First-principles data

## H_i defect in amorphous In-Ga-Zn oxide, cation ratio In:Ga:Zn = 2:1:1, charge +1, as a hydroxyl whose O is bonded to Zn at 2.06 Å, In at 2.22 Å, In at 2.29 Å, with the next O 1.47 Å from H
DFT-r2SCAN results
remark: a learned potential made the glass; this method's wavenumbers just missed their lab check
calculated harmonic O-H stretch frequency: 2314 cm⁻¹
O–H bond distance: 1.040 angstrom
Bader charge of the hydrogen atom: 0.62 e

## PtO on Pt(111)
detailed balance with unit sticking on optB88-vdW//rev-vdW-DF2 results
remark: the same calculation in rev-vdW-DF2 missed its lab check on binding energies
log10(k$_{des}$/s⁻¹) at 200 °C: -25.1
log10(k$_{des}$/s⁻¹) at 300 °C: -17.9
log10(k$_{des}$/s⁻¹) at 400 °C: -12.8

## amorphous InGaZnO$_{4}$ (a-InGaZnO$_{4}$), Ga atom (neighbours O at 1.88, 1.90, 1.96 and 2.00 Å; H at 1.68 Å; nearest metal In at 2.95 Å; 1.68 Å from the defect) at an O vacancy holding two H (charge +2; as one H on metal and a hydroxyl; the missing O was bonded to 2 In, 1 Ga and 1 Zn; nearest metals Ga at 2.0 Å, In at 2.2 Å, Zn at 2.5 Å, In at 2.5 Å and Zn at 3.2 Å)
LAK on r²SCAN geometries results
remark: such values missed their lab check; a learned potential made the glass
⁷¹Ga quadrupolar coupling constant C_Q: -8.8 MHz
η$_{Q}$: 0.70

## gas-phase dissociation AlH(nBu) → Al(nBu) + H
CCSD(T)//ωB97X-D3(BJ) results
remark: not checked against measurements
ΔE$_{diss}$(0 K): 1.99 eV

## MeCp adlayer on the Rh(211) surface, 1.78 nm² cell
rev-vdW-DF2 results
work function Φ at 0.6 nm⁻²: 4.66 eV
mean Bader charge per adsorbate at 0.6 per nm²: -0.10 e
work function Φ at 1.1 nm⁻²: 4.29 eV
mean Bader charge per adsorbate at 1.1 per nm²: -0.14 e
work function Φ at 1.7 nm⁻²: 4.05 eV
mean Bader charge per adsorbate at 1.7 per nm²: -0.20 e

## S at the (11-23)[1-100] symmetric tilt grain boundary in hcp Ru, one solute atom per 0.83 nm²
RPBE results
remark: the same calculation in r2SCAN missed its lab check
ΔE$_{seg}$ for the most stable segregation site, bulk Ru substitutional reference (negative = attractive): -1.96 eV

## clean Ir(111), N atom (in H3NSi3; bonded to 3 Si, and to Ir of the surface) of reacted trisilylamine (split into H3NSi3 (on Ir) and 6 × H (on Ir)), coverage 0.98 per nm²
PBEsol ΔSCF on r²SCAN+rVV10 geometries results
remark: its lab check passed, but had no case like this; other products may be lower
N 1s core-level binding energy (CLBE, Fermi-level reference, aligned to one measured peak): 397.68 eV

## amorphous Ga-Zn oxide (Ga:Zn = 1:5), 11 O atoms (those within 4 Å of the defect) at an O vacancy (charge +2; the missing O was bonded to 1 Ga and 2 Zn; nearest metals Zn at 2.3 Å, Zn at 2.6 Å, Zn at 2.7 Å, Zn at 2.7 Å and Ga at 3.1 Å)
DFT-r2SCAN results
remark: not checked against measurements; a learned potential made the glass; includes a lasting rearrangement of the glass; without the cell's charged background, about 0.2 eV higher per unit of positive charge
mean O 1s binding energy shift in the initial-state approximation, relative to the same atoms without the defect: 0.31 eV